First-principles data

At the ωB97X-D3(BJ) level, gaseous PtH(SiH3)(CH3)2(cod) (cod: 1,5-cyclooctadiene) (remark: a species has a lower, rearranged form) shows a dipole moment of 4.54 D.
At the ωB97M-V without VV10//ωB97X-D3(BJ) level, gaseous WO2(NMe2) (name: (dimethylamido)dioxotungsten) shows a dipole moment of 5.75 D.
According to PBE0-D3(BJ), gaseous ScFCl2 has a dipole moment of 0.39 D, a HOMO energy of -9.31 eV, a theoretical HOMO-LUMO gap of 6.27 eV, a zero-point energy of 11.3 kJ/mol, a standard entropy at 298 K of 329 J/(mol K) and a harmonic wavenumber of the strongest infrared band of 716 cm-1.
At the scalar-relativistic r2SCAN level, a single gas-phase pair of neutral F and Ca atoms (lowest electronic state found, positive if the Ca end is positive) shows a dipole moment (0.9 Å apart) of -1.69 D, a dipole moment (1 Å apart) of -2.42 D, a dipole moment (1.1 Å apart) of -2.28 D, a dipole moment (1.2 Å apart) of -1.68 D, a dipole moment (1.3 Å apart) of -1.00 D and a dipole moment (1.4 Å apart) of -0.34 D.
According to ωB97M-V without VV10//ωB97X-D3(BJ), gaseous Co(SiCl3)(CO)2 (name: dicarbonyl(trichlorosilyl)cobalt) (remark: a ground state's spin is unsure) has a dipole moment of 4.61 D.
At the scalar-relativistic r2SCAN level, an isolated pair of neutral Be and Ti atoms (lowest electronic state found, positive if the Ti end is positive) shows a dipole moment (0.3 Å apart) of 2.01 D, a dipole moment (0.35 Å apart) of 1.91 D, a dipole moment (0.4 Å apart) of 1.88 D, a dipole moment (0.45 Å apart) of 1.91 D, a dipole moment (0.5 Å apart) of 2.01 D and a dipole moment (0.6 Å apart) of 2.52 D.
At the ωB97M-V without VV10//ωB97X-D3(BJ) level, gaseous SiOCl (name: chlorooxosilicon) shows a dipole moment of 2.99 D.
According to ωB97M-V without VV10//ωB97X-D3(BJ), gaseous Cr(PF3) (name: (trifluorophosphine)chromium) has a dipole moment of 1.17 D.